First-principles data

Compound	Space group	Case	Functional	Remark	Surface energy γ [J m⁻²]
Cu5Pt6As(001) surface	Immm, No. 71	film 17.6 angstroms in thickness	HSE	doubtful: it includes the strain energy of another functional's geometry	1.88